First-principles data

Formula; Space group; System; Functional; Remark; Result
Zr2Pd3PtSi4; C222, no. 21; -; MACE-MPA-0 (machine-learned potential); -; Debye temperature from elastic constants 352.6 K
RuI3; -; Co_Ru center in a sheet, site fraction 1/8; DFT (LDA); doubtful; "net spin magnetic moment per cell 0.002 μB; largest local magnetic moment (spin contribution) 0.005 μB"
CaMgLa4Se5S; Pm, no. 6; -; PET-OMat-S (machine-learned potential); -; "Voigt–Reuss–Hill shear modulus 29.48 GPa; E_Hill 76.00 GPa; max. Γ phonon freq. (computed cell) 224.8 cm-1; enthalpy of mixing ΔH_mix from the P2/m end members CaMgLa4S6 and CaMgLa4Se6 13.44 meV per atom; ν_VRH 0.289; longitudinal sound velocity v_l (polycrystalline) 4.263 km s⁻¹"
TaTi2O6(11-20) surface; P-31m, no. 162; 7.4 Å slab; hybrid DFT (HSE06); -; net spin moment 0.1 μB/atom
Ag2GeSbS4; Pmn2_1, no. 31; As_S center (site 2 of 3), site fraction 1/16; DFT (PBEsol); doubtful: the cells may differ in a second way, such as a distortion that only some of them made, so their differences needn't come from the stated change; energy of substitution 0.8 eV
AgBi2SbTe4; I4/mmm, no. 139; -; HISS; doubtful: the cell and its end members may not have kept one structure; enthalpy of mixing ΔH_mix from the I4/mmm end members AgSb3Te4 and AgBi3Te4 6.069 meV per atom
InGa3; I4/mmm; (100) surface, 6.1 Å film; HISS; doubtful: it includes the strain energy of another functional's geometry; surface energy σ 0.5 J m⁻²
ordered As2Te0.5S2.5; Cm, no. 8; -; r2SCAN+D3(BJ); -; E_f -0.1 eV/atom
In7P2As4Sb; P1, no. 1; V_As^0 center (site 3 of 4), cell size N_atoms = 42; hybrid DFT (HSE06); -; theoretical E_gap (HOMO-LUMO) 0.000 eV
Ba2Au3Si; Pmm2; -; HISS; -; DOS within ~0.4 eV of E_F 0.431 states/eV per atom
PdAu5Cu4; Cmmm, no. 65; -; DFT (PBEsol); -; "longitudinal sound velocity v_l (polycrystalline) 3.914 km s⁻¹; speed of sound (shear waves, polycrystal) 1.716 km s⁻¹; Debye temperature from elastic constants 236.4 K"
Zr4S2Se5Te; P3m1; As substituting for S (site 1 of 2), 1 in 6; DFT (LDA); doubtful: it includes the strain energy of another functional's geometry; energy of substitution 2.5 eV
Pd3Ni; I4/mmm, no. 139; -; HSE03; doubtful: the run may have ended in a false, metastable or unconverged electronic or spin state; net spin moment 0.5 μB/atom
Nb12MoAl3; Pmmm, no. 47; V_Nb^0 center (site 1 of 5), cell size N_atoms = 32; DFT (r2SCAN); -; DOS within ~0.4 eV of E_F 0.989 states/eV per atom
RuNi4; Immm; (010) surface, 5.3 Å film; DFT (r2SCAN); -; "DOS within ~0.2 eV of E_F 1.250 states/eV per atom; spin polarization near E_F -48.54 %; largest local magnetic moment (spin contribution) 1.220 μB"
MgY2Ga2(1 0 0) surface; P4/mbm, no. 127; 14.6 Å slab; DFT (r2SCAN); -; vacuum work function 3.2 eV